Calculated properties

Formula  Space group  Functional  Enthalpy of formation [eV per atom]
SnHgNaRbTe4  C2, monoclinic  r²SCAN  -0.62